Calculated properties

With r2SCAN+rVV10, we obtain for the reaction O-H* + Zr(NMe2)4 → O-Zr(NMe2)3* + HNMe2 (first ligand exchange) on amorphous SiO2 with 4.1 OH per nm² (1.45 nm² cell) (remark: this method missed its lab check on barriers; a higher saddle may lie on the way; a lower path may exist; one patch of a glass that a learned potential made; other bonds change too; the saddle covers only a later part of the step) an Ea from the initial state of the path of 0.24 eV, an energy of the transition state with respect to the infinitely separated reactants of -2.32 eV and an overall barrier height including desorption, max(Ej − Ei) over all states i and later states j of 0.93 eV. Calculations on the etch step (*Si)2(*SiCl)SiCl + ClF(g) → (*Si)2SiClF + *SiCl2 (ClF breaking the Si-Si dimer bond) on Si(100)-(2×1), with one Cl on each dimer atom (1.18 nm² cell) with HSE06-D3(BJ)//r2SCAN+rVV10 (remark: r2SCAN+rVV10 missed its lab check on barriers; a lower path may exist; for an etchant aimed at that atom, though a free one may go elsewhere) yield a reaction barrier measured from the adsorbed initial state of 0.64 eV, an ETS (relative to separated reactants) of 0.48 eV and an overall activation barrier ΔE‡ (largest uphill difference between any state and a subsequent one) of 0.64 eV. With ωB97M-V//r2SCAN+rVV10 with a CCSD(T) cluster correction, we obtain for the reaction Ge-H* + BCl3 → Ge-Cl* + BHCl2 (ligand's swap with surface hydrogen) on Ge(100)-(2×1), with one H on each dimer atom (1.28 nm² cell) (remark: not checked against measurements) an activation energy with respect to the adsorbed reactant of 0.54 eV, a TS energy vs. separated reactants of 0.30 eV, an energy barrier of the reverse surface reaction, from adsorbed products of 0.69 eV and an energetic span δE, max(Ej − Ei) with state j after state i, desorption included of 0.54 eV.